Crystal & Space group & Functional & Cell volume per atom [Å^3/atom] \\
\hline
W₂Fe₂₁P₆ & Fm-3m, No. 225 & r²SCAN & 12 \\